Calculated properties

Y8GeP3Te4 (R-3m), Br substituting for Te (site 1 of 2), 1 in 8; HSE06; D(E) averaged from about 0.4 eV below to about 0.4 eV above EF: 0.296 states/eV per atom
monoclinic BaMnGa2Ge (P2/m); HSE06; D(E) averaged from about 0.4 eV below to about 0.4 eV above EF: 0.273 states/eV per atom
rhombohedral Co2CuAl2 (R-3m), Pt_Co, 1 in 14; r2SCAN+rVV10; D(E) averaged from about 0.4 eV below to about 0.4 eV above EF: 0.563 states/eV per atom; spin polarisation in the vicinity of the Fermi level: -38.92 %; net spin magnetization integrated over the cell: 20.33 μB; maximum atom-resolved spin moment: 1.668 μB
orthorhombic Ni2InSn (Pmm2), Ni_Sn^0 (site 2 of 3), 24-atom cell; HSEsol; D(E) averaged from about 0.4 eV below to about 0.4 eV above EF: 0.247 states/eV per atom; spin polarisation in the vicinity of the Fermi level: 7.47 %; net spin magnetization integrated over the cell: 4.315 μB; maximum atom-resolved spin moment: 1.484 μB
1T-TaS2 (P-3m1), Ge_Ta, 1 in 9; optB88-vdW; D(E) averaged from about 0.4 eV below to about 0.4 eV above EF: 0.400 states/eV per atom
rhombohedral Cr4SbSe8 (R-3m); LDA; D(E) averaged from about 0.4 eV below to about 0.4 eV above EF: 0.468 states/eV per atom; spin polarisation in the vicinity of the Fermi level: 87.80 %; maximum atom-resolved spin moment: 3.385 μB
YPt3P (I4mm), neutral Y-on-Pt antisite (12-fold site), 25-atom cell; r²SCAN; D(E) averaged from about 0.4 eV below to about 0.4 eV above EF: 0.398 states/eV per atom
LaAg2Sn2 (P4/nmm), In substituting for Sn (4-fold site), 12.5% In; PBEsol; D(E) averaged from about 0.4 eV below to about 0.4 eV above EF: 0.407 states/eV per atom
Sr2CaInN (P4/mmm), La substituting for Sr, 1 in 16; vdW-DF2; D(E) averaged from about 0.4 eV below to about 0.4 eV above EF: 0.851 states/eV per atom
hexagonal Th7Te12 (P-6), V_Te^0 (site 3 of 4), 38-atom cell; HSE06; D(E) averaged from about 0.4 eV below to about 0.4 eV above EF: 0.282 states/eV per atom
A15 Cr3Pt (Pm-3n), Sn substituting for Pt, 1 in 8; r²SCAN; D(E) averaged from about 0.4 eV below to about 0.4 eV above EF: 1.199 states/eV per atom
tetragonal CaMg14Zr (P4/mmm), V_Mg^0 (site 1 of 5), 32-atom cell; PBEsol; D(E) averaged from about 0.4 eV below to about 0.4 eV above EF: 0.594 states/eV per atom
cubic Pd6BiO8 (Fm-3m), V_O^0, 30-atom cell; HSE12s; D(E) averaged from about 0.4 eV below to about 0.4 eV above EF: 0.179 states/eV per atom
monoclinic SrMg3Cu (P21/m), V_Cu^0, 60-atom cell; v2-sregTM; D(E) averaged from about 0.4 eV below to about 0.4 eV above EF: 0.552 states/eV per atom
orthorhombic SrPtSn3 (Fmm2); HSE06; D(E) averaged from about 0.4 eV below to about 0.4 eV above EF: 0.308 states/eV per atom
orthorhombic Pd5CuSn2 (Pbam), V_Pd^0 (site 1 of 3), 32-atom cell; HSE06; D(E) averaged from about 0.4 eV below to about 0.4 eV above EF: 0.298 states/eV per atom
tetragonal RuCuZn2 (P4/mmm), V_Zn^0, 32-atom cell; rMS-RPBEl; D(E) averaged from about 0.4 eV below to about 0.4 eV above EF: 0.450 states/eV per atom
cubic TiPdNiSn (F-43m); r²SCAN; D(E) averaged from about 0.4 eV below to about 0.4 eV above EF: 0.603 states/eV per atom
TiNb2Mo5 (I4/mmm); r²SCAN; D(E) averaged from about 0.4 eV below to about 0.4 eV above EF: 0.785 states/eV per atom
Z-phase NbCrN, W_Cr, 1 in 8; r²SCAN; D(E) averaged from about 0.4 eV below to about 0.4 eV above EF: 0.359 states/eV per atom
tetragonal Ta3Ge2 (P4/mbm); r2SCAN+D3(BJ)-ATM; D(E) averaged from about 0.4 eV below to about 0.4 eV above EF: 0.463 states/eV per atom
rhombohedral CoPd2Ni5 (R3m), Ag_Ni (site 4 of 5), 20% Ag; AM05; D(E) averaged from about 0.4 eV below to about 0.4 eV above EF: 1.324 states/eV per atom; spin polarisation in the vicinity of the Fermi level: -61.61 %; net spin magnetization integrated over the cell: 4.736 μB; maximum atom-resolved spin moment: 1.794 μB
rhombohedral ordered AlP0.5As0.5 (R-3m); HSE06; D(E) averaged from about 0.4 eV below to about 0.4 eV above EF: 0.239 states/eV per atom
cubic PbNbO3 (Pm-3m), In_Pb, 14.3% In; PBEsol; D(E) averaged from about 0.4 eV below to about 0.4 eV above EF: 0.324 states/eV per atom
triclinic Mg2Pt3Pd8 (P-1), Pt_Pd^0 (next to 2 Mg, 8 Pd and 2 Pt), 26-atom cell; MGGAC; D(E) averaged from about 0.4 eV below to about 0.4 eV above EF: 0.992 states/eV per atom
trigonal Co2AlSi2 (P-3m1), Mn_Co, 1 in 12; AM05; D(E) averaged from about 0.4 eV below to about 0.4 eV above EF: 0.449 states/eV per atom
α-FeMoO4 (C2/m); PBEsol; D(E) averaged from about 0.4 eV below to about 0.4 eV above EF: 0.366 states/eV per atom; spin polarisation in the vicinity of the Fermi level: -99.36 %; maximum atom-resolved spin moment: 3.411 μB
hexagonal CaZnSi (P63/mmc); HISS; D(E) averaged from about 0.4 eV below to about 0.4 eV above EF: 0.152 states/eV per atom
tetragonal Sc2Pt9Bi (P4/mmm); HISS; D(E) averaged from about 0.4 eV below to about 0.4 eV above EF: 0.366 states/eV per atom
orthorhombic V3C (Pmmn), Vac_C^0, 32-atom cell; r²SCAN; D(E) averaged from about 0.4 eV below to about 0.4 eV above EF: 0.688 states/eV per atom
Fe3Si (Fm-3m), Co substituting for Si, 1 in 8; optPBE-vdW; D(E) averaged from about 0.4 eV below to about 0.4 eV above EF: 0.891 states/eV per atom; spin polarisation in the vicinity of the Fermi level: -4.12 %; net spin magnetization integrated over the cell: 44.91 μB; maximum atom-resolved spin moment: 2.472 μB
trigonal HfVS4 (P-3m1), Ga_V, 1 in 6; HSE06+D3(BJ); D(E) averaged from about 0.4 eV below to about 0.4 eV above EF: 0.074 states/eV per atom; spin polarisation in the vicinity of the Fermi level: 51.63 %; net spin magnetization integrated over the cell: 4.037 μB; maximum atom-resolved spin moment: 1.135 μB